Calculated properties

We ran r²SCAN+rVV10 on SiMe4 adsorbed on hydroxylated α-Al2O3(0001), with 15.3 bridging OH per nm² (associative (non-dissociative) adsorption at 0.73 nm⁻²) (remark: not checked against measurements) and found that its adsorption energy (negative if bound) is -0.44 eV.
When the Al-terminated RuAl(100) surface with one Al atom at 5.8 Å depth replaced by As is calculated with BEEF-vdW on rescaled rev-vdW-DF2 geometries (remark: the same calculation in rev-vdW-DF2 missed its lab check on pure metals), the E_form(As_Al) with respect to AsH3(g) − 3/2 H2(g) and solid Al is -0.01 eV.
We ran HSE06 on r²SCAN geometries on an O atom (bonded to 1 In, 1 Ga and 1 Zn; 3.28 Å from the defect) at an O vacancy holding two H (charge +2; as one H on metal and a hydroxyl; the missing O was bonded to 3 In and 1 Zn; nearest metals Zn at 1.8 Å, In at 2.1 Å, In at 2.4 Å, In at 2.4 Å and Ga at 3.8 Å) in In-Ga-Zn oxide (amorphous, 2:1:1 metal atomic ratio) (remark: such values missed their lab check; a learned potential made the glass) and found that its electric quadrupole coupling constant C_Q of the O-17 nucleus is 4.89 MHz.
When the reaction Hhfac → C5HF6O2* + H* (by C-H scission; Hhfac = hexafluoroacetylacetone (enol)) on clean Ru(0001) surface (lateral cell area: 1.01 nm²) is calculated with r²SCAN+rVV10 (remark: this method missed its lab check on barriers), the transition-state energy relative to the adsorbed state is 0.77 eV and the ΔETS (vs. separated reactants) is -2.05 eV.
We ran harmonic transition-state theory on optB88-vdW//rev-vdW-DF2 on the reaction Mo(acac)* + O* → Mo* + CH3C(O)2CHC(CH3)O* on Mo(110) (acac: acetylacetonate) (remark: the same calculation in rev-vdW-DF2 missed its lab check on barriers; only an estimate, as no saddle converged) and found that its lg(kf/s⁻¹) at 200 °C, site-normalised, unit coverages is -1.6, its lg(kf/s⁻¹) at 300 °C, site-normalised, unit coverages is 0.8, its lg(kf/s⁻¹) at 400 °C, site-normalised, unit coverages is 2.5 and its log₁₀(k_−1/s⁻¹), reverse step, per site with θ = 1 for each reacting adsorbate, T = 300 °C is 11.8.
We ran r²SCAN+rVV10 on NaCl-type AlN with Sc substituting 25% of the cations (relaxed lattice parameters and positions (zero stress), one Al36Sc12N48 SQS, no configurational averaging) (remark: this method missed its lab check) and found that its relative energy (wurtzite phase = 0) is 157.7 meV per formula unit.
When electron-impact ion-pair formation from gas-phase WF3Cl3 giving WF3Cl2⁺ and Cl⁻ is calculated with B2GP-PLYP-D3(BJ)//ωB97X-D3(BJ) (remark: not checked against measurements), the 0 K thermochemical limit for the reaction is 7.88 eV.
When a substitutional Al impurity at the Zr site (AlZr) in ordered Hf0.5Zr0.5O2 (space group Pc, no. 7) (ferroelectric orthorhombic phase with alternating (001) planes of Hf and Zr, q = -1) is calculated with r2SCAN meta-GGA (remark: such values missed their lab check, which had only other elements), the Hf 4f initial-state CLS (binding-energy scale, perfect-crystal reference) of one atom at a distance of 3.2 Å from the defect centre is -0.19 eV, the Hf 4f initial-state CLS (binding-energy scale, perfect-crystal reference) of one atom at a distance of 3.3 Å from the defect centre is -0.15 eV, the Hf 4f initial-state CLS (binding-energy scale, perfect-crystal reference) of one atom at a distance of 3.4 Å from the defect centre is -0.16 eV, the initial-state Zr 3d ΔBE referenced to the defect-free host (1 atom, distance to defect center 3.5 Å, algebraic minimum over 2 nonequivalent sites at that distance) is -0.21 eV, the initial-state Zr 3d core-level binding energy shift relative to the pristine crystal for an atom 3.5 Å from the defect center (higher value of 2 inequivalent site types at that distance) is -0.10 eV and the Hf 4f initial-state CLS (binding-energy scale, perfect-crystal reference) of one atom at a distance of 3.5 Å from the defect centre is -0.18 eV.